Relaxed structures from a DFT study of these cases:
- AlCl3 adsorbed on a full inhibitor layer of (dimethylamino)trimethylsilane (bound by SiMe3(NMe2) → SiC5H14N* + ½ H2; 2.0 per nm²) on bare Mo(110)
- the reaction AlCl3 → AlCl2* + Cl* at a full inhibitor layer of (dimethylamino)trimethylsilane (bound by SiMe3(NMe2) → SiC5H14N* + ½ H2; 2.0 per nm²) on bare Mo(110)
- the reaction AlCl3 → AlCl* + Cl* + Cl* at a full inhibitor layer of (dimethylamino)trimethylsilane (bound by SiMe3(NMe2) → SiC5H14N* + ½ H2; 2.0 per nm²) on bare Mo(110)
- AlCl3 adsorbed on a full inhibitor layer of (dimethylamino)trimethylsilane (bound by SiMe3(NMe2) → SiC5H14N* + ½ H2; 2.0 per nm²), less one molecule per cell, on bare Mo(110)
- the reaction AlCl3 → AlCl* + Cl* + Cl* at a full inhibitor layer of (dimethylamino)trimethylsilane (bound by SiMe3(NMe2) → SiC5H14N* + ½ H2; 2.0 per nm²), less one molecule per cell, on bare Mo(110)

They can include metastable forms and reference structures, such as a clean host or a free molecule. Learned potentials proposed many of the starting structures, and made any amorphous part.

A slab (AlC15Cl3H42Mo88N3Si3), relaxed in r2SCAN+rVV10 with the first 44 atoms held:
155
Lattice="12.9631 0 0 -6.1003 11.8623 0 0 0 27.5" pbc="T T F"
Mo 6.482 0 6
Mo 9.15 0.539 6
Mo 11.819 1.078 6
Mo 1.525 1.618 6
Mo 4.194 2.157 6
Mo 6.863 2.696 6
Mo 9.532 3.235 6
Mo -0.762 3.774 6
Mo 1.906 4.314 6
Mo 4.575 4.853 6
Mo 7.244 5.392 6
Mo -3.05 5.931 6
Mo -0.381 6.47 6
Mo 2.288 7.01 6
Mo 4.957 7.549 6
Mo 7.625 8.088 6
Mo -2.669 8.627 6
Mo 0 9.166 6
Mo 2.669 9.706 6
Mo 5.338 10.245 6
Mo -4.957 10.784 6
Mo -2.288 11.323 6
Mo 0 0 8.223
Mo 2.669 0.539 8.223
Mo 5.338 1.078 8.223
Mo 8.007 1.618 8.223
Mo 10.676 2.157 8.223
Mo 0.381 2.696 8.223
Mo 3.05 3.235 8.223
Mo 5.719 3.774 8.223
Mo 8.388 4.314 8.223
Mo -1.906 4.853 8.223
Mo 0.763 5.392 8.223
Mo 3.431 5.931 8.223
Mo 6.1 6.47 8.223
Mo 8.769 7.01 8.223
Mo -1.525 7.549 8.223
Mo 1.144 8.088 8.223
Mo 3.813 8.627 8.223
Mo 6.482 9.166 8.223
Mo -3.813 9.706 8.223
Mo -1.144 10.245 8.223
Mo 1.525 10.784 8.223
Mo 4.194 11.323 8.223
Mo 4.211 2.152 10.444
Mo -0.753 3.754 10.433
Mo 7.605 8.098 10.439
Mo -4.961 10.778 10.445
Mo -2.286 11.316 10.45
Mo 6.477 0.003 10.454
Mo 9.149 0.535 10.47
Mo 11.82 1.082 10.457
Mo 1.539 1.629 10.473
Mo 6.885 2.709 10.476
Mo 9.538 3.244 10.466
Mo 1.904 4.305 10.47
Mo 4.563 4.833 10.46
Mo 7.24 5.393 10.473
Mo 9.906 5.911 10.471
Mo -0.38 6.456 10.474
Mo 2.298 7.031 10.46
Mo 4.96 7.544 10.453
Mo -2.671 8.616 10.463
Mo -0.001 9.178 10.456
Mo 2.673 9.713 10.467
Mo 5.33 10.226 10.463
Mo 12.929 0.002 12.575
Mo 2.663 0.519 12.562
Mo 5.321 1.087 12.586
Mo 8.023 1.646 12.588
Mo 10.711 2.221 12.59
Mo 0.391 2.67 12.637
Mo 5.676 3.767 12.573
Mo -1.966 4.899 12.622
Mo 0.781 5.411 12.572
Mo 3.435 5.935 12.568
Mo 6.119 6.444 12.572
Mo 8.761 6.995 12.574
Mo -1.479 7.581 12.63
Mo 1.152 8.111 12.593
Mo 6.49 9.18 12.583
Mo -3.809 9.696 12.568
Mo -1.139 10.228 12.577
Mo 4.167 11.387 12.604
Mo 3.006 3.251 12.721
Mo 3.82 8.606 12.714
Mo 1.54 10.753 12.661
Mo 8.335 4.244 12.794
C -2.588 6.406 14.316
H -3.56 7.009 14.492
C 2.665 11.334 14.536
H 3.753 11.654 14.637
H 2.143 0.636 14.698
C 1.713 3.203 14.667
H 0.759 2.607 14.763
H -1.854 7.116 14.784
H 1.399 4.249 14.894
H 8.264 0.318 15.032
H 4.626 1.691 14.999
H 6.079 8.62 15.022
H 0.848 8.149 15.105
N 3.962 8.74 15.093
N 8.391 4.442 15.191
H 5.444 10.27 15.227
H 11.252 2.988 15.337
H 6.34 4.917 15.274
H 7.406 6.321 15.363
H 4.634 6.759 15.366
H 2.875 6.934 15.354
H 8.993 2.427 15.459
H 7.242 2.703 15.507
C 5.296 9.228 15.512
H -3.334 11.104 15.644
C 2.319 0.234 15.712
H 4.502 4.169 15.726
Si 9.995 5.156 15.661
C 7.28 5.287 15.692
C 3.805 7.395 15.691
Si 2.647 9.859 15.685
H 4.891 0.099 15.767
C 8.214 3.106 15.808
C 4.584 1.129 15.947
C 1.075 8.875 15.897
C -1.739 3.817 16.048
H -0.742 4.264 16.04
H 0.22 9.553 15.954
H 1.334 0.162 16.178
Si 2.5 2.879 16.344
N 3.19 1.152 16.493
C 3.904 4.055 16.633
H 5.437 9.126 16.596
H 5.261 1.593 16.664
H 7.222 5.257 16.788
H 3.816 7.446 16.79
H 1.121 8.324 16.843
H 8.247 3.167 16.905
H 3.479 5.031 16.879
H 11.042 3.427 17.055
H 9.164 7.009 17.143
C 9.791 6.122 17.252
C 3.111 10.443 17.405
H 3.972 11.114 17.411
H 4.539 3.752 17.467
H 0.398 2.393 17.619
H -2.185 6.467 17.573
C 1.249 3.069 17.708
H 0.869 4.094 17.677
H 2.26 10.992 17.822
Cl -1.689 10.404 17.991
H 9.386 5.512 18.064
H 3.319 9.618 18.091
Al 3.311 0.343 18.307
H 1.702 2.916 18.689
Cl -4.757 11.758 18.964
Cl 4.365 1.76 19.483

A slab (AlC10Cl3H28Mo88N2Si2), relaxed in r2SCAN+rVV10 with the first 44 atoms held:
134
Lattice="12.9631 0 0 -6.1003 11.8623 0 0 0 25" pbc="T T F"
Mo 6.482 0 6
Mo 9.15 0.539 6
Mo 11.819 1.078 6
Mo 1.525 1.618 6
Mo 4.194 2.157 6
Mo 6.863 2.696 6
Mo 9.532 3.235 6
Mo -0.762 3.774 6
Mo 1.906 4.314 6
Mo 4.575 4.853 6
Mo 7.244 5.392 6
Mo -3.05 5.931 6
Mo -0.381 6.47 6
Mo 2.288 7.01 6
Mo 4.957 7.549 6
Mo 7.625 8.088 6
Mo -2.669 8.627 6
Mo 0 9.166 6
Mo 2.669 9.706 6
Mo 5.338 10.245 6
Mo -4.957 10.784 6
Mo -2.288 11.323 6
Mo 0 0 8.223
Mo 2.669 0.539 8.223
Mo 5.338 1.078 8.223
Mo 8.007 1.618 8.223
Mo 10.676 2.157 8.223
Mo 0.381 2.696 8.223
Mo 3.05 3.235 8.223
Mo 5.719 3.774 8.223
Mo 8.388 4.314 8.223
Mo -1.906 4.853 8.223
Mo 0.763 5.392 8.223
Mo 3.431 5.931 8.223
Mo 6.1 6.47 8.223
Mo 8.769 7.01 8.223
Mo -1.525 7.549 8.223
Mo 1.144 8.088 8.223
Mo 3.813 8.627 8.223
Mo 6.482 9.166 8.223
Mo -3.813 9.706 8.223
Mo -1.144 10.245 8.223
Mo 1.525 10.784 8.223
Mo 4.194 11.323 8.223
Mo -0.757 3.759 10.433
Mo 2.303 6.995 10.426
Mo 7.62 8.101 10.418
Mo 6.481 0.002 10.457
Mo 9.133 0.54 10.457
Mo 11.815 1.086 10.456
Mo 1.53 1.623 10.463
Mo 4.197 2.135 10.462
Mo 6.877 2.71 10.472
Mo 9.541 3.236 10.462
Mo 1.899 4.306 10.46
Mo 4.578 4.847 10.452
Mo 7.244 5.404 10.473
Mo 9.896 5.92 10.47
Mo -0.393 6.461 10.472
Mo 4.968 7.563 10.459
Mo -2.675 8.613 10.467
Mo -0.008 9.176 10.451
Mo 2.673 9.713 10.484
Mo 5.33 10.247 10.469
Mo -4.943 10.796 10.47
Mo -2.284 11.319 10.453
Mo 0.055 0.081 12.583
Mo 5.319 1.099 12.587
Mo 8.02 1.629 12.555
Mo 10.685 2.167 12.594
Mo 3.028 3.302 12.599
Mo 5.69 3.784 12.588
Mo -1.946 4.838 12.58
Mo 0.778 5.412 12.592
Mo 3.453 5.987 12.585
Mo 6.12 6.474 12.575
Mo 8.81 6.964 12.611
Mo 1.129 8.048 12.587
Mo 6.519 9.185 12.594
Mo -3.823 9.7 12.591
Mo -1.139 10.203 12.557
Mo 4.252 11.355 12.598
Mo 2.671 0.523 12.704
Mo 0.403 2.681 12.66
Mo -1.527 7.573 12.669
Mo 3.784 8.581 12.657
Mo 1.479 10.797 12.695
Mo 8.321 4.253 12.771
C -2.687 6.384 14.348
C 1.556 3.293 14.521
H -2.082 5.422 14.535
H 2.654 3.601 14.604
Cl 4.929 9.76 14.568
H -2.028 7.132 14.856
Al 1.812 8.781 14.917
H 4.893 0.385 14.993
H 1.086 4.161 15.018
N 2.787 0.633 15.086
H 12.545 0.292 15.164
H 4.347 2.075 15.206
N 8.354 4.3 15.157
H 6.685 7.068 15.223
H 8.905 2.263 15.345
H 6.276 4.752 15.303
H -2.767 10.47 15.332
Cl 1.656 11.015 15.316
H 6.695 3.035 15.45
H 10.264 3.389 15.389
H -4.516 10.765 15.352
C 4.153 1.039 15.491
Si 8.943 5.963 15.613
Si 1.544 1.831 15.684
C 9.233 3.24 15.715
C 7.003 4.05 15.718
C -3.55 11.156 15.675
C 7.509 7.115 15.939
H 7.873 8.146 15.916
C -0.077 0.946 15.972
H -0.863 1.695 16.106
H 4.302 0.924 16.572
H 9.192 3.233 16.811
H 7.006 4.136 16.814
Cl 2.1 7.923 16.847
H -3.519 11.194 16.774
H -0.025 0.347 16.886
H 7.109 6.919 16.94
H -2.214 5.262 17.218
H 2.991 3.038 17.342
C 9.823 5.837 17.267
C 2.095 2.415 17.381
H -2.879 6.849 17.592
H 1.298 3.027 17.813
H 9.188 5.404 18.045
H 2.281 1.59 18.074

A slab (AlC10Cl3H28Mo88N2Si2), relaxed in r2SCAN+rVV10 with the first 44 atoms held:
134
Lattice="12.9631 0 0 -6.1003 11.8623 0 0 0 25" pbc="T T F"
Mo 6.482 0 6
Mo 9.15 0.539 6
Mo 11.819 1.078 6
Mo 1.525 1.618 6
Mo 4.194 2.157 6
Mo 6.863 2.696 6
Mo 9.532 3.235 6
Mo -0.762 3.774 6
Mo 1.906 4.314 6
Mo 4.575 4.853 6
Mo 7.244 5.392 6
Mo -3.05 5.931 6
Mo -0.381 6.47 6
Mo 2.288 7.01 6
Mo 4.957 7.549 6
Mo 7.625 8.088 6
Mo -2.669 8.627 6
Mo 0 9.166 6
Mo 2.669 9.706 6
Mo 5.338 10.245 6
Mo -4.957 10.784 6
Mo -2.288 11.323 6
Mo 0 0 8.223
Mo 2.669 0.539 8.223
Mo 5.338 1.078 8.223
Mo 8.007 1.618 8.223
Mo 10.676 2.157 8.223
Mo 0.381 2.696 8.223
Mo 3.05 3.235 8.223
Mo 5.719 3.774 8.223
Mo 8.388 4.314 8.223
Mo -1.906 4.853 8.223
Mo 0.763 5.392 8.223
Mo 3.431 5.931 8.223
Mo 6.1 6.47 8.223
Mo 8.769 7.01 8.223
Mo -1.525 7.549 8.223
Mo 1.144 8.088 8.223
Mo 3.813 8.627 8.223
Mo 6.482 9.166 8.223
Mo -3.813 9.706 8.223
Mo -1.144 10.245 8.223
Mo 1.525 10.784 8.223
Mo 4.194 11.323 8.223
Mo 9.135 0.552 10.447
Mo -0.763 3.753 10.429
Mo 4.958 7.544 10.449
Mo 7.607 8.095 10.434
Mo 5.35 10.242 10.435
Mo 6.479 0.01 10.456
Mo 11.819 1.085 10.456
Mo 1.528 1.618 10.466
Mo 4.191 2.137 10.459
Mo 6.871 2.717 10.47
Mo 9.54 3.234 10.46
Mo 1.899 4.31 10.462
Mo 4.578 4.852 10.464
Mo 7.258 5.398 10.46
Mo 9.89 5.919 10.469
Mo -0.379 6.466 10.472
Mo 2.298 7.016 10.461
Mo -2.68 8.612 10.464
Mo 0.005 9.161 10.472
Mo 2.659 9.722 10.471
Mo -4.941 10.802 10.459
Mo -2.279 11.314 10.456
Mo -0.006 0.035 12.601
Mo 5.321 1.08 12.591
Mo 8.029 1.611 12.571
Mo 10.677 2.171 12.599
Mo 3.024 3.295 12.611
Mo 5.697 3.771 12.572
Mo -1.95 4.835 12.574
Mo 0.786 5.431 12.584
Mo 3.394 5.901 12.623
Mo 6.113 6.516 12.597
Mo 8.79 6.97 12.632
Mo -1.532 7.569 12.636
Mo 1.082 8.077 12.65
Mo 3.902 8.607 12.616
Mo 6.551 9.227 12.564
Mo -3.806 9.698 12.59
Mo -1.159 10.224 12.552
Mo 4.209 11.344 12.606
Mo 2.672 0.527 12.698
Mo 0.397 2.678 12.654
Mo 1.542 10.806 12.654
Mo 8.318 4.266 12.758
C -2.64 6.367 14.329
C 1.537 3.226 14.534
H -1.997 5.418 14.495
H 2.633 3.529 14.628
Cl 4.453 6.988 14.58
H -1.972 7.135 14.804
Al 3.376 10.259 14.795
Cl 1.129 9.472 14.905
H 4.874 0.351 15.02
H 1.061 4.094 15.025
H 12.539 0.164 15.149
N 2.765 0.579 15.084
H 4.313 2.03 15.243
N 8.313 4.346 15.158
H 8.584 2.251 15.315
H 6.475 3.325 15.325
H 6.329 5.096 15.34
H -2.776 10.416 15.313
H -4.529 10.697 15.313
H 10.083 3.185 15.38
H 7.13 7.479 15.372
C 4.12 0.99 15.515
Si 1.506 1.755 15.682
C 9.04 3.17 15.701
C 6.93 4.256 15.686
Si 9.089 5.919 15.668
C -3.571 11.093 15.652
C -0.103 0.847 15.945
H 12.051 1.576 16.053
C 7.854 7.227 16.146
H 8.425 8.137 16.361
H 4.25 0.867 16.597
H 8.992 3.146 16.797
H 6.926 4.237 16.785
H -3.557 11.121 16.751
H -0.059 0.263 16.869
Cl 3.908 10.291 16.858
H -2.084 4.861 17.076
H 7.321 6.946 17.059
C 10.071 5.578 17.23
C 2.039 2.325 17.393
H 2.935 2.949 17.369
H -2.437 6.511 17.571
H 1.235 2.927 17.825
H 9.442 5.208 18.044
H 2.219 1.492 18.078

A slab (AlC10Cl3H28Mo88N2Si2), relaxed in r2SCAN+rVV10 with the first 44 atoms held:
134
Lattice="12.9631 0 0 -6.1003 11.8623 0 0 0 25" pbc="T T F"
Mo 6.482 0 6
Mo 9.15 0.539 6
Mo 11.819 1.078 6
Mo 1.525 1.618 6
Mo 4.194 2.157 6
Mo 6.863 2.696 6
Mo 9.532 3.235 6
Mo -0.762 3.774 6
Mo 1.906 4.314 6
Mo 4.575 4.853 6
Mo 7.244 5.392 6
Mo -3.05 5.931 6
Mo -0.381 6.47 6
Mo 2.288 7.01 6
Mo 4.957 7.549 6
Mo 7.625 8.088 6
Mo -2.669 8.627 6
Mo 0 9.166 6
Mo 2.669 9.706 6
Mo 5.338 10.245 6
Mo -4.957 10.784 6
Mo -2.288 11.323 6
Mo 0 0 8.223
Mo 2.669 0.539 8.223
Mo 5.338 1.078 8.223
Mo 8.007 1.618 8.223
Mo 10.676 2.157 8.223
Mo 0.381 2.696 8.223
Mo 3.05 3.235 8.223
Mo 5.719 3.774 8.223
Mo 8.388 4.314 8.223
Mo -1.906 4.853 8.223
Mo 0.763 5.392 8.223
Mo 3.431 5.931 8.223
Mo 6.1 6.47 8.223
Mo 8.769 7.01 8.223
Mo -1.525 7.549 8.223
Mo 1.144 8.088 8.223
Mo 3.813 8.627 8.223
Mo 6.482 9.166 8.223
Mo -3.813 9.706 8.223
Mo -1.144 10.245 8.223
Mo 1.525 10.784 8.223
Mo 4.194 11.323 8.223
Mo 9.141 0.556 10.444
Mo -0.754 3.758 10.427
Mo 2.296 7.005 10.439
Mo 7.616 8.098 10.418
Mo -0.014 9.173 10.427
Mo 6.487 0 10.456
Mo 11.815 1.083 10.466
Mo 1.527 1.623 10.46
Mo 4.197 2.132 10.457
Mo 6.869 2.716 10.471
Mo 9.542 3.239 10.467
Mo 1.906 4.312 10.464
Mo 4.573 4.846 10.461
Mo 7.245 5.405 10.476
Mo 9.897 5.92 10.469
Mo -0.4 6.465 10.469
Mo 4.956 7.551 10.471
Mo -2.682 8.617 10.469
Mo 2.68 9.715 10.478
Mo 5.331 10.243 10.466
Mo -4.945 10.796 10.472
Mo -2.285 11.319 10.452
Mo 0.049 0.076 12.581
Mo 5.335 1.084 12.593
Mo 8.029 1.598 12.567
Mo 10.687 2.165 12.592
Mo 3.031 3.27 12.589
Mo 5.709 3.757 12.578
Mo -1.93 4.842 12.581
Mo 0.78 5.424 12.606
Mo 6.142 6.478 12.568
Mo 8.82 6.962 12.615
Mo -1.523 7.578 12.644
Mo 1.139 8.119 12.591
Mo 3.739 8.614 12.649
Mo 6.512 9.188 12.596
Mo -3.829 9.697 12.586
Mo -1.121 10.212 12.55
Mo 1.512 10.786 12.602
Mo 4.222 11.34 12.629
Mo 2.681 0.519 12.707
Mo 0.41 2.691 12.664
Mo 3.464 5.943 12.692
Mo 8.33 4.248 12.761
C -2.641 6.389 14.338
C 1.572 3.216 14.529
H -2.008 5.443 14.525
H 2.67 3.504 14.619
Cl 4.906 9.749 14.561
Al 1.808 7.006 14.786
H -1.986 7.144 14.842
H 4.892 0.342 15.043
H 1.11 4.088 15.026
H 12.55 0.207 15.119
N 2.784 0.57 15.094
N 8.387 4.306 15.145
H 6.807 7.155 15.235
H 4.331 2.022 15.256
H 8.893 2.258 15.328
H 6.324 4.815 15.294
Cl 3.882 6.16 15.277
H -2.759 10.405 15.307
H -4.513 10.69 15.312
H 6.693 3.082 15.412
H 10.277 3.356 15.378
C 4.137 0.983 15.531
Si 9.015 5.953 15.621
Si 1.531 1.756 15.688
C 9.242 3.227 15.702
C 7.028 4.085 15.695
C -3.552 11.08 15.653
C -0.089 0.86 15.936
C 7.612 7.133 15.972
H 8.019 8.148 16.008
H 12.079 1.601 16.062
H 4.259 0.867 16.616
Cl 0.811 6.744 16.677
H -0.048 0.252 16.845
H 9.2 3.22 16.798
H 7.026 4.155 16.793
H -3.534 11.096 16.753
H 7.179 6.908 16.952
H -2.13 5.195 17.181
C 9.92 5.787 17.254
C 2.043 2.343 17.394
H 2.936 2.971 17.37
H -2.746 6.788 17.581
H 1.234 2.959 17.799
H 9.288 5.363 18.039
H 2.213 1.524 18.098

A slab (AlC10Cl3H28Mo88N2Si2), relaxed in r2SCAN+rVV10 with the first 44 atoms held:
134
Lattice="12.9631 0 0 -6.1003 11.8623 0 0 0 25" pbc="T T F"
Mo 6.482 0 6
Mo 9.15 0.539 6
Mo 11.819 1.078 6
Mo 1.525 1.618 6
Mo 4.194 2.157 6
Mo 6.863 2.696 6
Mo 9.532 3.235 6
Mo -0.762 3.774 6
Mo 1.906 4.314 6
Mo 4.575 4.853 6
Mo 7.244 5.392 6
Mo -3.05 5.931 6
Mo -0.381 6.47 6
Mo 2.288 7.01 6
Mo 4.957 7.549 6
Mo 7.625 8.088 6
Mo -2.669 8.627 6
Mo 0 9.166 6
Mo 2.669 9.706 6
Mo 5.338 10.245 6
Mo -4.957 10.784 6
Mo -2.288 11.323 6
Mo 0 0 8.223
Mo 2.669 0.539 8.223
Mo 5.338 1.078 8.223
Mo 8.007 1.618 8.223
Mo 10.676 2.157 8.223
Mo 0.381 2.696 8.223
Mo 3.05 3.235 8.223
Mo 5.719 3.774 8.223
Mo 8.388 4.314 8.223
Mo -1.906 4.853 8.223
Mo 0.763 5.392 8.223
Mo 3.431 5.931 8.223
Mo 6.1 6.47 8.223
Mo 8.769 7.01 8.223
Mo -1.525 7.549 8.223
Mo 1.144 8.088 8.223
Mo 3.813 8.627 8.223
Mo 6.482 9.166 8.223
Mo -3.813 9.706 8.223
Mo -1.144 10.245 8.223
Mo 1.525 10.784 8.223
Mo 4.194 11.323 8.223
Mo -0.755 3.765 10.428
Mo 4.964 7.536 10.441
Mo 7.6 8.102 10.427
Mo 2.659 9.718 10.444
Mo 5.336 10.251 10.449
Mo 6.483 0.008 10.45
Mo 9.146 0.543 10.451
Mo 11.822 1.088 10.464
Mo 1.528 1.623 10.471
Mo 4.191 2.137 10.459
Mo 6.867 2.714 10.47
Mo 9.54 3.231 10.467
Mo 1.906 4.315 10.479
Mo 4.567 4.844 10.459
Mo 7.249 5.397 10.466
Mo 9.891 5.917 10.463
Mo -0.381 6.469 10.488
Mo 2.287 7.017 10.475
Mo -2.683 8.614 10.474
Mo -0.003 9.168 10.457
Mo -4.949 10.798 10.469
Mo -2.28 11.315 10.456
Mo 12.949 0.014 12.596
Mo 5.355 1.074 12.596
Mo 8.026 1.6 12.576
Mo 10.683 2.181 12.589
Mo 3.027 3.253 12.611
Mo 5.712 3.738 12.571
Mo -1.961 4.837 12.579
Mo 0.727 5.415 12.598
Mo 6.135 6.493 12.571
Mo 8.803 6.963 12.619
Mo -1.562 7.598 12.613
Mo 3.803 8.669 12.597
Mo 6.483 9.155 12.577
Mo -3.836 9.701 12.59
Mo -1.125 10.222 12.554
Mo 1.535 10.77 12.603
Mo 4.184 11.321 12.587
Mo 2.692 0.504 12.681
Mo 0.414 2.68 12.666
Mo 3.516 5.918 12.663
Mo 1.177 8.113 12.675
Mo 8.326 4.246 12.76
C -2.701 6.405 14.34
H -2.046 5.474 14.521
C 1.553 3.048 14.576
H 2.657 3.278 14.683
H -2.083 7.184 14.842
Cl 0.7 6.872 14.892
Al 2.956 7.806 14.946
H 6.466 11.733 14.935
H 4.892 0.29 15.074
N 2.775 0.427 15.069
H 1.117 3.917 15.09
N 8.377 4.279 15.146
H 6.735 7.111 15.248
H -2.674 10.285 15.221
H -4.443 10.485 15.161
H 4.257 1.933 15.332
H 8.92 2.241 15.324
H 6.307 4.749 15.305
Cl 3.771 5.72 15.296
H 6.706 3.021 15.407
H 10.287 3.363 15.369
C 4.096 0.879 15.563
Si 8.963 5.937 15.62
C -3.514 10.906 15.558
Si 1.455 1.534 15.65
C 9.255 3.216 15.697
C 7.024 4.028 15.698
C -0.138 0.558 15.76
H 11.98 1.246 15.855
C 7.535 7.082 15.991
H 7.923 8.103 16.062
H 4.188 0.727 16.645
H -3.547 10.868 16.657
H 6.748 11.795 16.659
H 9.218 3.205 16.793
H 7.025 4.09 16.796
Cl 3.032 8.752 16.856
H 7.099 6.822 16.961
H -2.161 5.209 17.172
C 9.883 5.792 17.251
C 1.838 2.02 17.423
H 2.71 2.672 17.497
H -2.801 6.798 17.576
H 0.985 2.577 17.822
H 9.266 5.357 18.042
H 1.992 1.158 18.078

A slab (AlC10Cl3H28Mo88N2Si2), relaxed in r2SCAN+rVV10 with the first 44 atoms held:
134
Lattice="12.9631 0 0 -6.1003 11.8623 0 0 0 25" pbc="T T F"
Mo 6.482 0 6
Mo 9.15 0.539 6
Mo 11.819 1.078 6
Mo 1.525 1.618 6
Mo 4.194 2.157 6
Mo 6.863 2.696 6
Mo 9.532 3.235 6
Mo -0.762 3.774 6
Mo 1.906 4.314 6
Mo 4.575 4.853 6
Mo 7.244 5.392 6
Mo -3.05 5.931 6
Mo -0.381 6.47 6
Mo 2.288 7.01 6
Mo 4.957 7.549 6
Mo 7.625 8.088 6
Mo -2.669 8.627 6
Mo 0 9.166 6
Mo 2.669 9.706 6
Mo 5.338 10.245 6
Mo -4.957 10.784 6
Mo -2.288 11.323 6
Mo 0 0 8.223
Mo 2.669 0.539 8.223
Mo 5.338 1.078 8.223
Mo 8.007 1.618 8.223
Mo 10.676 2.157 8.223
Mo 0.381 2.696 8.223
Mo 3.05 3.235 8.223
Mo 5.719 3.774 8.223
Mo 8.388 4.314 8.223
Mo -1.906 4.853 8.223
Mo 0.763 5.392 8.223
Mo 3.431 5.931 8.223
Mo 6.1 6.47 8.223
Mo 8.769 7.01 8.223
Mo -1.525 7.549 8.223
Mo 1.144 8.088 8.223
Mo 3.813 8.627 8.223
Mo 6.482 9.166 8.223
Mo -3.813 9.706 8.223
Mo -1.144 10.245 8.223
Mo 1.525 10.784 8.223
Mo 4.194 11.323 8.223
Mo -0.755 3.765 10.43
Mo 4.963 7.537 10.441
Mo 7.6 8.101 10.426
Mo 2.659 9.718 10.445
Mo 5.336 10.249 10.448
Mo 6.483 0.008 10.453
Mo 9.147 0.544 10.451
Mo 11.821 1.088 10.463
Mo 1.528 1.623 10.47
Mo 4.191 2.136 10.459
Mo 6.866 2.713 10.469
Mo 9.54 3.232 10.466
Mo 1.907 4.316 10.479
Mo 4.568 4.845 10.459
Mo 7.25 5.397 10.466
Mo 9.891 5.917 10.462
Mo -0.38 6.468 10.488
Mo 2.288 7.017 10.475
Mo -2.682 8.614 10.472
Mo -0.003 9.167 10.458
Mo -4.949 10.798 10.47
Mo -2.279 11.314 10.456
Mo 12.951 0.016 12.592
Mo 5.351 1.074 12.597
Mo 8.027 1.6 12.576
Mo 10.684 2.181 12.59
Mo 3.028 3.254 12.604
Mo 5.712 3.739 12.571
Mo -1.962 4.836 12.579
Mo 0.728 5.416 12.598
Mo 6.134 6.495 12.571
Mo 8.803 6.964 12.616
Mo -1.564 7.598 12.613
Mo 3.801 8.671 12.598
Mo 6.482 9.156 12.579
Mo -3.836 9.702 12.587
Mo -1.129 10.222 12.555
Mo 1.534 10.771 12.602
Mo 4.187 11.322 12.588
Mo 2.686 0.501 12.686
Mo 0.413 2.677 12.667
Mo 3.518 5.923 12.664
Mo 1.176 8.115 12.674
Mo 8.325 4.245 12.759
C -2.705 6.409 14.34
H -2.051 5.479 14.523
C 1.556 3.071 14.568
H 2.66 3.305 14.671
H -2.089 7.189 14.843
Cl 0.695 6.878 14.891
Al 2.951 7.814 14.947
H 6.475 11.777 14.985
H 4.896 0.297 15.056
N 2.781 0.45 15.074
H 1.121 3.942 15.079
N 8.379 4.281 15.145
H 6.7 7.07 15.247
H -2.686 10.303 15.239
H -4.452 10.521 15.204
H 4.276 1.948 15.308
H 8.94 2.248 15.328
H 6.304 4.73 15.296
Cl 3.772 5.729 15.295
H 6.722 3.008 15.419
H 10.296 3.382 15.374
C 4.11 0.897 15.549
Si 8.953 5.944 15.616
C -3.514 10.936 15.583
Si 1.472 1.568 15.663
C 9.265 3.226 15.699
C 7.028 4.021 15.699
C -0.123 0.602 15.805
H 12.001 1.296 15.898
C 7.515 7.081 15.975
H 7.885 8.11 16.003
H 4.215 0.753 16.631
H -3.529 10.913 16.682
H 6.768 11.849 16.711
H 9.225 3.217 16.795
H 7.026 4.097 16.796
Cl 3.012 8.753 16.859
H 7.1 6.844 16.96
H -2.172 5.24 17.181
C 9.864 5.812 17.252
C 1.889 2.079 17.42
H 2.761 2.735 17.466
H -2.834 6.823 17.578
H 1.044 2.64 17.83
H 9.247 5.372 18.04
H 2.061 1.227 18.084
